Computed values

In2GaP3 in Imm2, +6.75% shear strain between [010] and [001]; PBEsol; nearest-neighbor distance averaged over all atoms 2.414 Å; minimum first-shell coordination distance d_min of P 2.330 Å; longest P bond length in the first coordination shell 2.576 Å
rutile tungsten(IV) oxide; PBEsol; nearest-neighbor distance averaged over all atoms 1.970 Å; c-axis length 2.678 Å
Br3 I1 Pb4 Si1 in P-43m, using the Ca4SiIBr3 cell parameters; LDA; nearest-neighbor distance averaged over all atoms 2.870 Å; average nearest-neighbor distance at the 5-coordinate Pb site 2.995 Å
ordered LiCl0.8Br0.2 in Immm, (010) biaxial strain, ε∥ = +2.4%, ε⊥ = 0; PBEsol; nearest-neighbor distance averaged over all atoms 2.564 Å; minimum first-shell coordination distance d_min of Br 2.572 Å; longest Br bond length in the first coordination shell 2.731 Å
strontium dicarbide (SrC2) in I4/mmm, using the BaC2 cell parameters; PBE; nearest-neighbor distance averaged over all atoms 1.844 Å; average nearest-neighbor distance at the 10-coordinate Sr site 3.134 Å
Cd2SeS in Pmn21, +1.5% biaxial strain in the (001) plane, other dimensions held; PBE; nearest-neighbor distance averaged over all atoms 2.622 Å; minimum first-shell coordination distance d_min of Se 2.695 Å; longest Se bond length in the first coordination shell 2.710 Å
Al2 C3 Ta5 in R-3m, using the Hf5Al2C3 cell parameters; PBE; nearest-neighbor distance averaged over all atoms 2.413 Å; first-shell ⟨d⟩ at the Ta site 2.270 Å
strontium aluminum tantalate (Sr2AlTaO6) in P4/mmm, (001) biaxial strain, ε∥ = +2%, ε⊥ = 0; PBEsol; nearest-neighbor distance averaged over all atoms 2.101 Å; minimum first-shell coordination distance d_min of Ta 1.959 Å; longest Ta bond length in the first coordination shell 2.001 Å